First-principles data

With RPBE//r2SCAN+rVV10, we obtain for the etch step (*Si)2SiBr2 + HBr(g) → (*Si)SiBr3 + *SiH (HBr breaking the Si-Si back bond; once the site has reacted with 1 HBr) on H-Si(100) surface (2×1, 1 H on each dimer atom) (lateral cell size: 1.18 nm²) (remark: r2SCAN+rVV10 missed its lab check on barriers) an E_a (from the adsorbed state) of 1.73 eV, a TS energy relative to isolated reactants of 1.75 eV and a reverse barrier of 1.90 eV.
Calculations on the reaction Mo(MeCp)(CO)2(NO) → Mo(MeCp)(CO)(NO)* + CO* (Mo(MeCp)(CO)2(NO) = dicarbonyl(methylcyclopentadienyl)(nitrosyl)molybdenum) on bare W(110) (1.13 nm² cell) with r2SCAN+rVV10 (remark: this method missed its lab check on barriers; the adsorbed molecule has a nearly broken bond) yield an activation barrier relative to the adsorbed state of 0.46 eV.
Calculations on the reaction O-H* + MoOCl4 → O-MoCl4(OH)* on a-SiO2 slab with 4.1 surface OH per nm² (1.45 nm² periodic slab model) with r2SCAN+rVV10 (remark: this method missed its lab check on barriers; one patch of a glass that a learned potential made; the slab has a lower form) yield an activation barrier relative to the adsorbed state of 0.85 eV and an E_TS relative to the separated reactants of -0.11 eV.
Calculations on the reaction N-H* + SiH(NMe2)3 → N-SiH(NMe2)2* + HNMe2 (first ligand exchange) on β-phase Si3N4(0001) with surface group densities of 6.0 nm⁻² (NH2) and 6.0 nm⁻² (NH) (1.50 nm² simulation cell) with ωB97M-V//r2SCAN+rVV10 with a CCSD(T) cluster correction (remark: r2SCAN+rVV10 missed its lab check on barriers) yield an E_a from the adsorbed state of 1.57 eV, an E_TS relative to separated reactants of 0.90 eV, a reverse barrier from the adsorbed products of 1.86 eV and an overall energy barrier including desorption (largest rise from any state to a later one) of 1.57 eV.
With HSE06-D3(BJ)//r2SCAN+rVV10, we obtain for the ligand transfer O* + NbF5 → O-NbF4* + F*, which hands F to a top In atom (originally bonded to 5 O) on adsorbate-free In2O3(111) (bixbyite) (in-plane supercell area: 1.78 nm2) (remark: not checked against measurements; a higher saddle may lie on the way) an E_a from the adsorbed state of 1.03 eV, a transition state energy with respect to the separated reactants of -1.50 eV and a reverse barrier of 0.63 eV.
With RPBE//r2SCAN+rVV10, we obtain for the reaction Ru(EtCp)(dmpd) → C14H19Ru* + H* (by C-H scission; Ru(EtCp)(dmpd) = (2,4-dimethylpentadienyl)(ethylcyclopentadienyl)ruthenium) on clean (111) surface of copper (0.88 nm² periodic slab model) (remark: r2SCAN+rVV10 missed its lab check on barriers; crowded by its periodic images) an activation barrier relative to the adsorbed state of 1.82 eV and an E_TS relative to the separated reactants of 2.34 eV.
Calculations on the reaction GeH4 → GeH3* + H* on Ge(100)-(2×1), with one H on each dimer atom (1.28 nm² cell) with r2SCAN+rVV10 (remark: this method missed its lab check on barriers) yield an activation barrier relative to the adsorbed state of 1.95 eV and an E_TS relative to the separated reactants of 1.74 eV.
Calculations on the etch step (*NH)(*O)SiF2 + HF(g) → (*O)SiF3···*NH2 (HF adding across the Si-N back bond; once the site has reacted with 1 HF) on amorphous Si2N2O terminated with 1.7 NH2, 3.4 OH and 3.4 NH groups per nm² (Si–F = 1.58/1.60 Å, Si–O = 1.62 Å and Si–N = 1.68 Å at the reacting Si before the step, 1.18 nm² supercell) with r2SCAN+rVV10 (remark: this method missed its lab check on barriers; a higher saddle may lie on the way; its edge-sharing tetrahedra may be unusually reactive; one patch of a glass that a learned potential made; one site of one small amorphous model; the surface is metastable, as it has a lower form) yield an E_a (from the adsorbed state) of 1.23 eV, a TS energy relative to isolated reactants of 0.40 eV and a reverse barrier of 0.90 eV.
With r2SCAN+rVV10, we obtain for the etch step (*Ge)(*Si)SiF2 + HF(g) → (*Ge)SiF3 + *SiH (HF breaking the Si-Si back bond; once the site has reacted with 1 HF) on (2×1) Si0.5Ge0.5(100) with one hydrogen atom chemisorbed on each atom of the surface dimers (at the Si that starts bonded to F at 1.60, F at 1.61, Si at 2.35 and Ge at 2.39 Å, whose 2.35 Å bond breaks, 1.22 nm² cell) (remark: this method missed its lab check on barriers; one random arrangement of the alloy) an E_a (from the adsorbed state) of 1.46 eV, a TS energy relative to isolated reactants of 1.16 eV and a reverse barrier of 2.47 eV.
Calculations on the ligand transfer O* + NbCl5 → O-NbCl4* + Cl*, which hands Cl to a top Al atom (originally bonded to 3 O) on clean α-Al2O3(0001) surface (in-plane supercell area: 1.37 nm2) with RPBE//r2SCAN+rVV10 (remark: not checked against measurements; a higher saddle may lie on the way) yield an E_a from the adsorbed state of -0.05 eV, a transition state energy with respect to the separated reactants of -0.95 eV, a reverse barrier of 0.67 eV and an overall energy barrier (largest energy rise from any state to any later state) of 0.00 eV.
Calculations on the reaction CH3(g) + H* → CH4(g) (abstraction by a radical) at a surface Si atom on H-covered 3C-SiC(001)-2×1 (1.52 nm² simulation cell) with ωB97M-V//r2SCAN+rVV10 (remark: r2SCAN+rVV10 missed its lab check on barriers) yield an E_a from the adsorbed state of 0.33 eV, an E_TS relative to separated reactants of 0.15 eV, a reverse barrier from the adsorbed products of 1.17 eV and an overall energy barrier including desorption (largest rise from any state to a later one) of 0.33 eV.
With HSE06-D3(BJ)//r2SCAN+rVV10, we obtain for the reaction Cl* + H* → HCl(g) (recombinative desorption) at the two atoms of one dimer (Si-Cl and Sn-H) on otherwise unpassivated Si(001)-(2×1) (2.36 nm² simulation cell) (remark: r2SCAN+rVV10 missed its lab check on barriers) a ΔE‡ of 1.87 eV, a reverse barrier from the adsorbed products of 0.20 eV and an overall energy barrier including desorption (largest rise from any state to a later one) of 2.04 eV.
With optB88-vdW//r2SCAN+rVV10, we obtain for the reaction Ru(EtCp)(dmpd) → Ru(dmpd)* + EtCp* (Ru(EtCp)(dmpd) = (2,4-dimethylpentadienyl)(ethylcyclopentadienyl)ruthenium) on clean TiN(100) (1.16 nm² periodic slab model) (remark: r2SCAN+rVV10 missed its lab check on barriers; a higher saddle may lie on the way; a lower path may exist; crowded by its periodic images) an activation barrier relative to the adsorbed state of 1.38 eV and an E_TS relative to the separated reactants of 0.19 eV.
With RPBE//r2SCAN+rVV10, we obtain for the reaction O-H* + (O)2Hf(NEtMe)2* → (O)3Hf(NEtMe)* + HNEtMe (later ligand exchange; following O-H* + Hf(NEtMe)4 → O-Hf(NEtMe)3* + HNEtMe and then O-H* + O-Hf(NEtMe)3* → (O)2Hf(NEtMe)2* + HNEtMe; the grafted Hf is bonded to three O of the surface) on hydroxylated monoclinic HfO2(001), with 7.6 bridging OH per nm² (1.06 nm² cell) (remark: r2SCAN+rVV10 missed its lab check on barriers; may be largely strain) a ΔE‡ of 0.12 eV, a reverse barrier from the adsorbed products of 1.36 eV and an overall energy barrier including desorption (largest rise from any state to a later one) of 0.12 eV.